Calculated properties

[DFT-LDA] Cs2PoI6 [Fm-3m], (111) surface, 6.8 Å film: ionization potential = 6.17 eV
[HSE12] MgCdHg2Te4 (11-20) surface [R3m, No. 160], 9.2 Å thick film: ionization potential = 5.80 eV
[HSE06 hybrid DFT] Cs2Li3At5 [C2/m], (010) surface, 7.2 Å film: ionization potential = 5.61 eV
[SCAN] Mg2C3 [Pnnm], (001) surface, 3.7 Å film: ionization potential = 3.98 eV
[LAK] ordered Ga0.2Al0.8N (001) surface [Immm, No. 71], 7.2 Å thick film: ionization potential = 4.67 eV
[r2SCAN meta-GGA] Na2HgF4 (001) surface [C2/m, No. 12], 10.2 Å thick film: ionization potential = 6.95 eV
[rVV10] Hf2SnSSe5 [Cm, No. 8], nanosheet, 2-layer slab: ionization potential = 5.96 eV
[HSE06 hybrid DFT] Cd2HgSe2Te (010) surface [Cm, No. 8], 8.8 Å thick film: ionization potential = 5.94 eV
[r2SCAN meta-GGA] TlCO2H [Pnna], (001) surface, 5.8 Å film: ionization potential = 6.63 eV
[HSE06+D3(BJ)] TiMo4S8Se2 [Cm, No. 8], nanosheet, 1-layer (remark: doubtful): ionization potential = 5.96 eV
[SCAN+rVV10] Mg2HgS3 (010) surface [Fdd2, No. 43], 6.1 Å thick film: ionization potential = 6.31 eV
[HSE06 hybrid DFT] ordered ZnS0.25Se0.75 (010) surface [Cm, No. 8], 3.9 Å thick film: ionization potential = 6.54 eV
[PBE0@PBE] NaInSe2 (11-20) surface [R-3m, No. 166], 7.9 Å thick film: ionization potential = 6.37 eV
[BLYP] InAlSe3, neutral Se vacancy (next to 3 Al) in a sheet, 45-atom cell (remark: doubtful): ionization potential = 5.95 eV
[r2SCAN meta-GGA] ScAlO3 (010) surface [P21/m, No. 11], 11.3 Å thick film: ionization potential = 5.63 eV
[HSE06 hybrid DFT] Mg2CdZnSe4 [P3m1], (11-20) surface, 10.4 Å film: ionization potential = 6.41 eV
[HSE06 hybrid DFT] InAl3As2Sb2 (11-20) surface [R3m, No. 160], 8.5 Å thick film: ionization potential = 5.39 eV
[r2SCAN+D3(BJ)] CdI2-type HfS2, nanosheet, 3-layer slab: ionization potential = 6.68 eV
[SCAN] W2MoS4Te2, nanosheet (remark: doubtful): ionization potential = 4.82 eV
[PBEsol+U+SOC] GdTiO3 [Pnma], (100) surface, 5.6 Å film (remark: doubtful): ionization potential = 3.22 eV
[mBEEF] AgBSe2, germanium-on-boron substitution in a sheet, 1/8 substitution: ionization potential = 5.46 eV
[HISS] KGeF3, thin (100)-oriented layer, with a thickness of about 14 Å, orientation given in the ordered crystal's own axes: ionization potential = 6.20 eV
[HLE16] CsTl2NbTe4 (100) surface [I-42m, No. 121], 12.3 Å thick film: ionization potential = 6.02 eV
[rVV10] SbAsO3 [P21/c, No. 14], nanosheet, 3-layer slab: ionization potential = 5.90 eV
[DFT (PBEsol)] rhombohedral KO3I (11-20) surface, 9.2 Å thick film: ionization potential = 6.16 eV
[r2SCAN meta-GGA] Sc2InAl2N5 (010) surface [Imm2, No. 44], 6.6 Å thick film: ionization potential = 4.23 eV
[r2SCAN+rVV10] SrCF (010) surface [C2/m, No. 12], 4.1 Å thick film: ionization potential = 5.05 eV
[HSE06 hybrid DFT] Pb3SnSe3Te (110) surface [P4mm, No. 99], 12.6 Å thick film: ionization potential = 4.16 eV
[BEEF-vdW] BaMgAsH [P4/nmm], (101) surface, 11.9 Å film: ionization potential = 4.85 eV
[TASK] CsI2Br (001) surface [Pnma, No. 62], 4.8 Å thick film: ionization potential = 6.41 eV
[HISS] HfPt2O6 (11-20) surface [P-31m, No. 162], 10.4 Å thick film: ionization potential = 8.04 eV
[r2SCAN meta-GGA] Na3SmBr6 (11-20) surface [R-3, No. 148], 3.7 Å thick film: ionization potential = 6.92 eV